Simulation summary

Task: estimate the r2SCAN meta-GGA result for orthorhombic IrNi₅ (space group Cmmm) (ε_biax = -1.5% in the (010) plane).
Answer: net magnetization 0.8 μ_B/atom

Task: estimate the PET-OMat-S (machine-learned potential) result for MgHgSn2As3P (space group P1) (+1.5% biaxial strain in the (001) plane).
Answer: E_strain 2.456 meV atom⁻¹ and direction-averaged in-plane stress σip (positive for tension) 0.904 GPa